## diamond cubic Si, cobalt interstitial, lowest formation energy configuration for each q
HSE06 results
remark: the spin is unsure
Fermi level above E<sub>V</sub> at which the stable charge state changes between +1 and 0, for a hydrostatic volume change of +1.5%: 1.090 eV

## anatase O<sub>2</sub>Ti, germanium substitutional on titanium, lowest formation energy configuration for each q
HSE06 results
remark: an unsure charge correction; the supercell may bias an open shell's anisotropy; not checked against measurements
Fermi level above E<sub>V</sub> at which the stable charge state changes between +1 and 0, for a hydrostatic volume change of +1.5%: 0.652 eV
(+1/0) charge transition level above the VBM at +2% biaxial strain in the (001) plane: 0.636 eV
thermodynamic transition level (+1/0) relative to the valence band maximum, uniaxial stress along [100] giving +1% strain, energetically preferred orientation: 0.635 eV

## α-quartz O<sub>2</sub>Si (space group P3<sub>2</sub>21, no. 154), fluorine-arsenic pair (F<sub>i</sub>–As<sub>Si</sub>), lowest formation energy configuration for each q
HSE06 results
remark: the supercell may bias an open shell's anisotropy; not checked against measurements
Fermi level above E<sub>V</sub> at which the stable charge state changes between +1 and 0, for a hydrostatic volume change of +1.5%: 0.015 eV
(+1/0) charge transition level above the VBM at -2% biaxial strain in the (001) plane: 0.273 eV
thermodynamic transition level (+1/0) relative to the valence band maximum, uniaxial stress along [100] giving -1% strain, energetically preferred orientation: 0.125 eV
thermodynamic transition level (+1/0) relative to the valence band maximum, uniaxial stress along [100] giving +1% strain, energetically preferred orientation: 0.036 eV

## zinc-blende AlAs (space group F-43m), O on As's site, in its lowest form at each charge
HSE06 results
remark: not checked against measurements
Fermi level above E<sub>V</sub> at which the stable charge state changes between 0 and -1, for a hydrostatic volume change of +1.5%: 1.438 eV